Calculated properties

Substitutional Cd on the Au site (10-fold site) in Au6Pd (space group P4/mmm) (1 of 24 replaced) was studied in r²SCAN+SOC, where its density of states within about 0.4 eV of the Fermi energy equals 0.291 states/eV per atom.
Within HSE06, substitutional Zn on the Al site (site 2 of 5) in Al5In3N6P2 (space group P3m1) (1 of 15 replaced) is found to have a density of states within about 0.4 eV of the Fermi energy of 0.055 states/eV per atom.